formula & space group & case & method & remark & result & measured \\
\hline
AgAlSiTe2Se2 & C2 & - & DFT-r2SCAN & - & bulk modulus 34 GPa & - \\
La2Pt2SbP(11-20) & P3m1 & 6.6 Å slab & DFT-PBEsol & - & ionization potential 3.8 eV & - \\
SrB2S4 & P2/m & Te_S center (site 2 of 2), 1 out of 16 & DFT-r2SCAN & - & substitution energy 1.7 eV & - \\
Zn4O3S & I-42m & (100) surface, 7.2 Å film & DFT-PBEsol & - & ionization potential 4.8 eV & - \\
Co12Ni3Pd & P-6m2 & - & PET-OMat-S (machine-learned potential) & - & volume 11 Å³/atom & - \\
In3Ga2PAs4 & Cm & neutral Ga-on-As antisite (site 2 of 4), 30-atom cell, from the pure elements & DFT-PBEsol & doubtful & formation energy 1.8 eV & - \\
Ga2AlB2P5 & Cm & (010) surface, 5.3 Å film & DFT-PBEsol & - & surface energy 1.1 J/m2 & - \\
Ba-Ag-Sn compound BaAg2Sn2 & I4/mmm & - & DFT-r2SCAN & - & lattice constant a 4.847 Å; lattice constant c 11.52 Å & a = 4.81, c = 11.35 Å (ThCr2Si2 type, X-ray diffraction) \\
Pd-Al compound Pd2Al & I4/mmm & (101) facet, 14.1 Å slab & PET-MAD-S 1.6 (machine-learned potential) & - & surface energy 1.8 J/m2 & - \\
Zr3TiC2Sn2 & P3m1 & neutral Zr vacancy (site 2 of 3), 32-atom cell & DFT-PBEsol & - & density of states within about 0.4 eV of the Fermi level 0.358 states/eV per atom & - \\
InAlBP3(11-20) & P3m1 & 7.4 Å slab & DFT-r2SCAN & - & ionization potential 5.4 eV & - \\
MgMn2F6 & R-3 & - & PBEsol+U+SOC & - & magnetic moment 1.1 μB/atom & - \\